Simulation summary

PBEsol predicts that Hf3TiSn8 (P422) (remark: doubtful: the cell and its end members may not have kept one structure) has an E_mix (ref. HfSn2 and TiSn2, both I4/mcm) of 2.589 meV/atom. HSE06 gives HfTiSn4 (I422, no. 97) (remark: doubtful: the cell and its end members may not have kept one structure) an E_mix (ref. HfSn2 and TiSn2, both I4/mcm) of 7.644 meV/atom.